[PBEsol] ZnVHf2 (P4/mmm), (110) surface, 11.6 Å thick film: surface formation energy = 2.0 J/m²
[HSE06] Pd8SbP2 (C2/m), (100) surface, 3.5 Å thick film (remark: doubtful: it includes the strain energy of another functional's geometry): surface formation energy = 1.3 J/m²
[PBEsol] YLiF4 (I41/a), (001) surface, 10.7 Å thick film: surface formation energy = 0.7 J/m²
[HISS] Zn2Ca3Ge4 (C2/m), (010) surface, 8.4 Å thick film (remark: doubtful: it includes the strain energy of another functional's geometry): surface formation energy = 0.8 J/m²
[PBEsol] Ga2Ti6O (Fm-3m), (111) surface, 13.9 Å thick film: surface formation energy = 2.4 J/m²
[HSE06] Hf2FeCu (Fm-3m), (110) surface, 6.7 Å film (remark: doubtful: it includes the strain energy of another functional's geometry): surface formation energy = 1.9 J/m²
[PBEsol] AlMo3V3 (P-1), (100) surface, 10.2 Å thick film: surface formation energy = 2.8 J/m²
[PBEsol] TiYF6 (Fm-3m), (001) surface, 12.4 Å thick film: surface formation energy = 0.5 J/m²
[r2SCAN] ZnAgSr2 (P4/mmm), (110) surface, 10.9 Å thick film: surface formation energy = 0.6 J/m²
[LDA] GaAgOS (P21/c), (001) surface, 8.7 Å thick film (remark: doubtful: it includes the strain energy of another functional's geometry): surface formation energy = 0.6 J/m²
[r²SCAN+D4] In5N3As2 (R-3m), (11-20) surface, 3.5 Å film (remark: doubtful: it includes the strain energy of another functional's geometry): surface formation energy = 0.4 J/m²
[HSE06] Au2ScYGe2 (P3m1), (11-20) surface, 8.7 Å thick film (remark: doubtful: it includes the strain energy of another functional's geometry): surface formation energy = 1.3 J/m²